Simulation summary

At the LDA on PBEsol geometries level, randomly distributed Si vacancies in diplatinum silicide (I4/mmm) (c = 6.1/100 per lattice site, or 18% relative to Si sites only) (remark: even the perfect host changes shape in PBEsol, so it may not keep this structure) shows a density of states at the Fermi level of 0.28 states/(eV atom). According to r2SCAN+rVV10, the etch step CF3I(g) → CF3 (on 2 Mg and 1 O) + I (on 2 Mg) (CF3I breaking its C-I bond) on unpassivated MgO(100) surface (1.41 nm² supercell) (remark: not checked against measurements; a lower path may exist) has an activation barrier relative to the adsorbed reactants of 2.12 eV, an E(TS) − E(separated reactants) of 1.67 eV, an Ea,rev of 3.34 eV and an Ea,overall (largest value of later-state energy minus earlier-state energy) of 2.12 eV. At the optB88-vdW//r2SCAN+rVV10 level, the reaction O-H* + Ru(PhEt)(Et-chd) → O-Ru(Et-chd)(PhEt·H)* (Ru(PhEt)(Et-chd) = (1-ethyl-1,4-cyclohexadiene)(ethylbenzene)ruthenium) on a-SiO2 (4.1 OH/nm²) (1.45 nm² surface unit cell) (remark: r2SCAN+rVV10 missed its lab check on barriers; a lower path may exist; an approximate top, which may be no true saddle; one patch of a glass that a learned potential made; the slab has a lower form) shows an apparent barrier (transition state vs. separated reactants) of -0.38 eV. At the PBEsol + Boltzmann transport level, rock-salt yttrium monosulfide (remark: the same calculation in r2SCAN missed its lab check; the mean free path is too short for Boltzmann transport to be reliable) shows a phonon contribution to the electrical resistivity at 295 K of 18.4 uOhm cm, a phonon contribution to the electrical resistivity at 373 K of 23.6 uOhm cm and a phonon contribution to the electrical resistivity at 673 K of 42.9 uOhm cm. According to DFT-r2SCAN, an O atom (bonded to 1 In, 1 Ga and 2 Zn; 3.18 Å from the defect) at interstitial H (charge -1; as H on metal; nearest metals In at 1.8 Å, Ga at 2.2 Å, Zn at 2.3 Å, In at 3.1 Å and In at 3.3 Å) in amorphous In-Ga-Zn oxide (In:Ga:Zn = 3:1:2) (remark: not checked against measurements; a learned potential made the glass; usually not the lowest form at this charge; without the cell's charged background, about 0.2 eV higher per unit of positive charge; with the core hole its sign may differ) has a ΔEB(O 1s, initial state) with respect to the pristine-film O average of -0.02 eV and a defect-induced initial-state shift in the O 1s binding energy of the same atom of -0.22 eV. At the r2SCAN+rVV10//rev-vdW-DF2 level, HCl* on Al/Sc-terminated Al3Sc(111) precovered with 8.6 Cl*/nm² (1.16 nm² surface supercell) (remark: the same calculation in rev-vdW-DF2 missed its lab check on clean surfaces; an adsorbed state may be short-lived; it binds differently on the clean surface) shows a change in adsorption energy relative to the clean surface (positive = weaker binding) of 0.18 eV. According to r2SCAN+rVV10, ZnCl2(ads) on a-InGaZnO4, OH site density 6.9 /nm² (molecular adsorption, coverage 0.86 nm⁻²) (remark: one small patch, and a learned potential made the glass; the surface is metastable, as it has a lower form; a bond of the surface opens) has a Bader net charge on the adsorbed molecule or its fragments of -0.07 e and a vacuum-level change caused by the adsorbate of 0.28 eV. At the r2SCAN+rVV10 level, Si2H6 on 4H-SiC(0001) terminated by one H atom per surface Si atom (molecular adsorption, coverage 1.02 nm⁻²) (remark: some Bader basins are ill defined) shows a Bader net charge on the adsorbed molecule or its fragments of 0.00 e.